Simulation summary

Ag7Pd (Fm-3m), at the lattice parameters of PdZn7 / DFT-PBEsol / resistivity ρ at 300 K: 1.2 μΩ-cm
Mg2Sc3Ag (P4/mmm) / DFT-PBEsol / resistivity ρ at 300 K: 38.4 μΩ-cm
ZnCu4Hf (F-43m) / DFT (r2SCAN) (remark: doubtful) / resistivity ρ at 300 K: 26.3 μΩ-cm
V5Ge (Cmmm) / DFT (r2SCAN) / resistivity ρ at 300 K: 48.9 μΩ-cm
YTi3 (Cmcm), on the lattice of ScTi3 / DFT (r2SCAN) / resistivity ρ at 300 K: 70.6 μΩ-cm
Nb5Ta3 (P4/mmm) / DFT (r2SCAN) / resistivity ρ at 300 K: 20.8 μΩ-cm
NiAu2Zn (I-4m2) / DFT (r2SCAN) / resistivity ρ at 300 K: 6.0 μΩ-cm
TaHf3C4 (Cmmm) / DFT (r2SCAN) / resistivity ρ at 300 K: 13.9 μΩ-cm
Zn2Sc3Sr (P4/mmm) / DFT (r2SCAN) / resistivity ρ at 300 K: 48.5 μΩ-cm
In3CuSr (I4mm), at the lattice parameters of LaCuIn3 / DFT-PBEsol / resistivity ρ at 300 K: 10.6 μΩ-cm
Ta3Cu2 (I4/mmm) / DFT-PBEsol / resistivity ρ at 300 K: 21.1 μΩ-cm
PtVNb6 (Pm-3) / DFT (r2SCAN) (remark: doubtful) / resistivity ρ at 300 K: 98.9 μΩ-cm